- Mo(110) with half a monolayer of O adsorbed at three-fold hollows in a (2×1) pattern, Cl atom (bonded to 3 Mo of the surface) of reacted WCl5 (split into Cl4W (on Mo and O) and Cl (on Mo)), surface coverage 0.89 nm⁻²: r2SCAN+rVV10 (remark: other products may be lower) shortest Cl–Mo_surf bond distance 2.48 Å, maximum bond length r_max(Cl–Mo_surf) 2.61 Å, vertical distance above the highest heavy atom of the adsorbate-free surface 0.8 Å